{"formula": "monoclinic Mn(CO₃)(SO₄)", "sg": "P2₁/m", "xc": "r²SCAN+U+rVV10", "2p-projected electron count per O site in the occupied bands": 4.7, "occupied O 2p band centre relative to the VBM [eV]": -3.61}